compound  space group  functional  result
cubic Rh$_{7}$Mg$_{4}$Ge$_{6}$  Im-3m, cubic  r2SCAN meta-GGA  net spin moment 0.00 μB/atom
rhombohedral Hf$_{2}$MgLiB$_{5}$  R3m, rhombohedral  r2SCAN meta-GGA  D$_{calc}$ 6.95 g/cm^3; decomposition energy ΔE$_{d}$ (compound minus competing phases) 20 meV atom⁻¹; cohesive energy (E$_{coh}$) 5.97 eV/atom; electronic density of states at the Fermi level N(E$_{F}$) 0.11 per eV per atom